DFT results

Task: estimate the transition-state theory on r²SCAN+rVV10 result for the etch step *WO2 + *O → WO3(g) (the W is an adatom, and takes O from the terrace) on W(110) with a terrace O coverage of 3.5 nm⁻² (1.13 nm² cell) (remark: not checked against measurements; the products lie above the transition state).
Answer: log10 of the rate constant for crossing the barrier (in s⁻¹) at 25 °C -0.1, log10 of the rate constant for crossing the barrier (in s⁻¹) at 250 °C 5.7 and log10 of the rate constant for crossing the barrier (in s⁻¹) at 600 °C 8.8

Task: estimate the transition-state theory on HSE06-D3(BJ)//r²SCAN+rVV10 result for the reaction O-H* + Sn(NMe2)4 → O-Sn(NMe2)3* + HNMe2 (first ligand exchange) on hydroxylated bixbyite In2O3(111), with 3.4 bridging OH per nm² (1.78 nm² cell) (remark: r2SCAN+rVV10 missed its lab check on barriers; a barrierless path may exist).
Answer: common logarithm of the rate constant in s⁻¹ for the adsorbed reactant to cross the barrier at 100 °C 11.4, common logarithm of the rate constant in s⁻¹ for the adsorbed reactant to cross the barrier at 200 °C 11.7, common logarithm of the rate constant in s⁻¹ for the adsorbed reactant to cross the barrier at 300 °C 12.0 and common logarithm of the rate constant in s⁻¹ for the adsorbed reactant to cross the barrier at 400 °C 12.1

Q: What does transition-state theory on HSE06-D3(BJ)//r²SCAN+rVV10 give for the reaction SiH2* → SiH* + H* (decomposition of an adsorbed fragment; the group's H moves to a surface Si atom that is two bonds from its site) bridging the two atoms of one dimer (Si and Si) on otherwise bare Si(001)-(2×1) with one Ge atom immediately beneath the site (2.36 nm² cell) (remark: r2SCAN+rVV10 missed its lab check on barriers; the path was followed in a higher electronic state)?
A: The log10 of the rate constant in s⁻¹ at 400 °C is 4.7, the log10 of the rate constant in s⁻¹ at 600 °C is 6.6, the log10 of the rate constant in s⁻¹ at 800 °C is 7.8 and the log10 of the rate constant in s⁻¹ at 1000 °C is 8.6.

Task: estimate the transition-state theory on ωB97M-V//r²SCAN+rVV10 result for the reaction (O)2Hf(NMe2)2* + H2O → (O)2Hf(NMe2)(OH)* + HNMe2 (co-reactant's ligand exchange; following O-H* + Hf(NMe2)4 → O-Hf(NMe2)3* + HNMe2 and then O-H* + O-Hf(NMe2)3* → (O)2Hf(NMe2)2* + HNMe2; the grafted Hf is bonded to four O of the surface) on monoclinic HfO2(-111) with hydroxyl coverages of 2.3 OH/nm² (terminal) and 2.3 OH/nm² (bridging) (1.31 nm² cell) (remark: r2SCAN+rVV10 missed its lab check on barriers; the barrier may be largely the molecule's release from another site; the products lie above the transition state).
Answer: common logarithm of the rate constant in s⁻¹ for the adsorbed reactant to cross the barrier at 100 °C 1.4, common logarithm of the rate constant in s⁻¹ for the adsorbed reactant to cross the barrier at 200 °C 3.9, common logarithm of the rate constant in s⁻¹ for the adsorbed reactant to cross the barrier at 300 °C 5.4 and common logarithm of the rate constant in s⁻¹ for the adsorbed reactant to cross the barrier at 400 °C 6.6

Task: estimate the transition-state theory on ωB97M-V//r²SCAN+rVV10 result for the reaction O-H* + O-Si(SiCl3)Cl2* → (O)2Si(SiCl3)Cl* + HCl (later ligand exchange; following O-H* + Si2Cl6 → O-Si(SiCl3)Cl2* + HCl; the grafted Si is bonded to one O of the surface; SiCl3 = trichlorosilyl) on Si(100)-(2×1) with one OH and one H per dimer, all OH on the same side of the dimer row (1.18 nm² cell) (remark: r2SCAN+rVV10 missed its lab check on barriers; may be largely strain).
Answer: log10 of the rate constant in s⁻¹ at 100 °C -2.4, log10 of the rate constant in s⁻¹ at 200 °C 0.5, log10 of the rate constant in s⁻¹ at 300 °C 2.4 and log10 of the rate constant in s⁻¹ at 400 °C 3.7

Q: What does transition-state theory on ωB97M-V//r²SCAN+rVV10 with a CCSD(T) cluster correction give for the reaction O-H* + (O)2SiHCl* → (O)3SiH* + HCl (later ligand exchange; following O-H* + SiHCl3 → O-SiHCl2* + HCl and then O-H* + O-SiHCl2* → (O)2SiHCl* + HCl; the grafted Si is bonded to two O of the surface) on amorphous SiO2 with 4.1 OH per nm² (1.45 nm² cell) (remark: r2SCAN+rVV10 missed its lab check on barriers; may be largely strain; one patch of a glass that a learned potential made)?
A: The log10 of the rate constant in s⁻¹ at 100 °C is -17.0, the log10 of the rate constant in s⁻¹ at 200 °C is -10.8, the log10 of the rate constant in s⁻¹ at 300 °C is -6.7 and the log10 of the rate constant in s⁻¹ at 400 °C is -3.9.

Q: What does transition-state theory on ωB97M-V//r²SCAN+rVV10 with a CCSD(T) cluster correction give for the reaction GeH2(g) + H* → GeH3* (insertion in a surface bond) at a surface Ge atom on hydrogen-terminated Ge(111) surface (1.25 nm² cell) (remark: not checked against measurements; a barrierless path may exist)?
A: The common logarithm of the rate constant in s⁻¹ for the adsorbed reactant to cross the barrier at 300 °C is 12.1.

Task: estimate the transition-state theory on rev-vdW-DF2//r²SCAN+rVV10 result for the reaction C2H5* + H* → C2H6(g) (recombinative desorption) at two neighbouring top atoms (Ga-C2H5 and Ga-H) on otherwise H-covered GaN(0001) (H on three top atoms in four, 1.05 nm² cell) (remark: r2SCAN+rVV10 missed its lab check on barriers).
Answer: log10 of the rate constant in s⁻¹ at 700 °C 2.2, log10 of the rate constant in s⁻¹ at 900 °C 4.1 and log10 of the rate constant in s⁻¹ at 1100 °C 5.5

Task: estimate the transition-state theory on RPBE//r²SCAN+rVV10 result for the reaction O-H* + (O)2MoCl3* → (O)3MoCl2* + HCl (later ligand exchange; following O-H* + MoCl5 → O-MoCl4* + HCl and then O-H* + O-MoCl4* → (O)2MoCl3* + HCl; the grafted Mo is bonded to two O and one OH of the surface) on hydroxylated α-Al2O3(0001) surface (15.3 bridging OH nm⁻²) (1.37 nm² cell) (remark: r2SCAN+rVV10 missed its lab check on barriers; a higher saddle may lie on the way; the products lie above the transition state).
Answer: common logarithm of the rate constant in s⁻¹ for going from an intermediate over the barrier at 100 °C 6.0, common logarithm of the rate constant in s⁻¹ for going from an intermediate over the barrier at 200 °C 7.6, common logarithm of the rate constant in s⁻¹ for going from an intermediate over the barrier at 300 °C 8.6 and common logarithm of the rate constant in s⁻¹ for going from an intermediate over the barrier at 400 °C 9.4

Task: estimate the transition-state theory on HSE06-D3(BJ)//r²SCAN+rVV10 result for the reaction Si (adatom) + Ga (top layer) → Si (top layer) + Ga (adatom) (an adatom's exchange into the top layer) on clean (11-20) surface of GaN (1.14 nm² cell) (remark: not checked against measurements; its electronic state is in doubt).
Answer: log10 of the rate constant in s⁻¹ at 700 °C 8.3, log10 of the rate constant in s⁻¹ at 900 °C 9.1 and log10 of the rate constant in s⁻¹ at 1100 °C 9.6

Task: estimate the transition-state theory on r²SCAN+rVV10 result for the reaction Pt(MeCp)Me3 → C9H15Pt* + H* (dissociative adsorption) on Ru(0001) with O adatoms occupying one in four hcp hollows in a (2×2) array (1.01 nm² cell) (remark: this method missed its lab check on barriers).
Answer: common logarithm of the rate constant in s⁻¹ for the adsorbed reactant to cross the barrier at 100 °C 2.1, common logarithm of the rate constant in s⁻¹ for the adsorbed reactant to cross the barrier at 200 °C 4.3, common logarithm of the rate constant in s⁻¹ for the adsorbed reactant to cross the barrier at 300 °C 5.7 and common logarithm of the rate constant in s⁻¹ for the adsorbed reactant to cross the barrier at 400 °C 6.7

Task: estimate the transition-state theory on HSE06-D3(BJ)//r²SCAN+rVV10 with a ωB97M-V cluster correction result for the reaction Cl* + H* → HCl(g) (recombinative desorption) at neighbouring atoms of two dimers in one row (Si-Cl and Si-H) on otherwise hydrogen-terminated silicon (001)-(2×1) with one carbon atom just below the adsorption site (2.36 nm² cell) (remark: r2SCAN+rVV10 missed its lab check on barriers; the products lie above the transition state; the saddle may be that of another motion).
Answer: log10 of the rate constant in s⁻¹ at 400 °C -11.0, log10 of the rate constant in s⁻¹ at 600 °C -5.3, log10 of the rate constant in s⁻¹ at 800 °C -1.8 and log10 of the rate constant in s⁻¹ at 1000 °C 0.7

Q: What does transition-state theory on RPBE//r²SCAN+rVV10 give for the reaction Ga (adatom) + Si (top layer) → Ga (top layer) + Si (adatom) (an adatom's exchange into the top layer) on clean strained-Si (001) surface (2×1, −3.0% in-plane strain) (2.22 nm² cell) (remark: not checked against measurements; a bare dimer is flat rather than buckled in some state; a structure isn't fully relaxed)?
A: The log10 of the rate constant in s⁻¹ at 400 °C is 3.2, the log10 of the rate constant in s⁻¹ at 600 °C is 5.4, the log10 of the rate constant in s⁻¹ at 800 °C is 6.8 and the log10 of the rate constant in s⁻¹ at 1000 °C is 7.8.

Task: estimate the transition-state theory on r²SCAN+rVV10 result for the reaction O-H* + InEt3 → O-InEt2* + C2H6 (first ligand exchange) on hydroxylated wurtzite ZnO(0001) with 5.6 bridging OH/nm² (1.08 nm² cell) (remark: this method missed its lab check on barriers; the polar slab has an unscreened field).
Answer: common logarithm of the rate constant in s⁻¹ for going from an intermediate over the barrier at 100 °C 3.7, common logarithm of the rate constant in s⁻¹ for going from an intermediate over the barrier at 200 °C 5.6, common logarithm of the rate constant in s⁻¹ for going from an intermediate over the barrier at 300 °C 6.8 and common logarithm of the rate constant in s⁻¹ for going from an intermediate over the barrier at 400 °C 7.6

Q: What does transition-state theory on HSE06-D3(BJ)//r²SCAN+rVV10 give for the reaction O-H* + AlMe3 → O-AlMe2* + CH4 (first ligand exchange) on OH-covered a-InGaZnO4 with 6.9 OH nm⁻² (1.16 nm² cell) (remark: r2SCAN+rVV10 missed its lab check on barriers; one patch of a glass that a learned potential made)?
A: The common logarithm of the rate constant in s⁻¹ for the adsorbed reactant to cross the barrier at 100 °C is 6.5, the common logarithm of the rate constant in s⁻¹ for the adsorbed reactant to cross the barrier at 200 °C is 7.8, the common logarithm of the rate constant in s⁻¹ for the adsorbed reactant to cross the barrier at 300 °C is 8.6 and the common logarithm of the rate constant in s⁻¹ for the adsorbed reactant to cross the barrier at 400 °C is 9.2.

Task: estimate the transition-state theory on r²SCAN+rVV10 result for the reaction C (adatom) + Ge (top layer) → C (top layer) + Ge (adatom) (an adatom's exchange into the top layer) on clean Si(001)-2×1, with its top layer of Ge (2.36 nm² cell) (remark: not checked against measurements).
Answer: log10 of the rate constant in s⁻¹ at 400 °C 6.9, log10 of the rate constant in s⁻¹ at 600 °C 8.2, log10 of the rate constant in s⁻¹ at 800 °C 9.1 and log10 of the rate constant in s⁻¹ at 1000 °C 9.6

Q: What does transition-state theory on r²SCAN+rVV10 give for the etch step *CuI + *I → CuI2(g) (the Cu is an adatom, and takes I from the terrace) on Cu(111) with a terrace I coverage of 1.1 nm⁻² (0.88 nm² cell) (remark: not checked against measurements; the products lie above the transition state)?
A: The log10 of the rate constant for crossing the barrier (in s⁻¹) at 25 °C is 11.1, the log10 of the rate constant for crossing the barrier (in s⁻¹) at 250 °C is 11.7 and the log10 of the rate constant for crossing the barrier (in s⁻¹) at 600 °C is 12.0.

Task: estimate the transition-state theory on HSE06-D3(BJ)//r²SCAN+rVV10 result for the reaction C2H5* → H* + C2H4(g) (β-hydride elimination; the group's β H atom goes to a surface As atom that is bonded to its site) at two bonded surface atoms (Al-C2H5 and bare As) on otherwise uncovered (110) surface of AlAs (1.36 nm² cell) (remark: not checked against measurements; the products lie above the transition state).
Answer: log10 of the rate constant in s⁻¹ at 400 °C 3.0, log10 of the rate constant in s⁻¹ at 550 °C 4.8 and log10 of the rate constant in s⁻¹ at 700 °C 6.0